| formula | symmetry | functional | remark | result |
|---|---|---|---|---|
| Ag2GeTeO6 | R3 | hybrid DFT (HSE06) | - | calculated bandgap energy 2.0 eV |
| TlSmS₂ | #166 | DD-RSH-CAM | 4f levels left out | calculated bandgap energy 2.4 eV |
| GdMgSn | I4/mmm | DFT (r2SCAN) | - | cell volume per atom 26 Å^3/atom |
| MgAlH₅ | #20 | DFT (r2SCAN) | - | bulk modulus K 51 GPa |